DFT results

strontium gallium nitride Sr6GaN5 in P63/mcm, no. 193; r2SCAN meta-GGA; gallium 4s occupation number per atom 0.9; band center ε_4s − E_VBM of occupied Ga states -7.36 eV; gallium 4p occupation number per atom 1.2; band center ε_4p − E_VBM of occupied Ga states -2.48 eV; nitrogen 2p occupation number per atom 4.7; band center ε_2p − E_VBM of occupied N states -1.08 eV
intermetallic Y2IrAg in P4/mmm, no. 123, recoil-free γ-ray resonance absorption by iridium-193; r2SCAN meta-GGA; δ(Ir) relative to metallic Ir 1.73 mm/s
MnV5(PO4)6 in P1; HSE06 hybrid DFT; theoretical bandgap 0.80 eV
vanadium nickel boride VNiB in Cmcm, no. 63; r2SCAN meta-GGA; absorptive part of the interband relative permittivity at 0.5 eV 59; absorptive part of the interband relative permittivity at 0.75 eV 54; absorptive part of the interband relative permittivity at 1 eV 48; absorptive part of the interband relative permittivity at 1.25 eV 46; absorptive part of the interband relative permittivity at 1.5 eV 39; absorptive part of the interband relative permittivity at 2 eV 25
magnesium tungsten fluoride MgWF6 in R-3, no. 148; r2SCAN+U; me* 42.00 m_0
intermetallic Pt4Ag in I4/mmm, no. 139; r2SCAN meta-GGA; theoretical bandgap 0.00 eV
intermetallic Ca3NiAu in C2/m, no. 12; r2SCAN meta-GGA; nickel 3d occupation number per atom 9.1; band center ε_3d − EF of occupied Ni states -1.62 eV; gold 5d occupation number per atom 9.9; band center ε_5d − EF of occupied Au states -4.77 eV
K7CaY2B15O30 in R32, no. 155; r2SCAN meta-GGA; basal-plane hole effective mass 6.7 m_0; hole effective mass along the c axis 7.7 m_0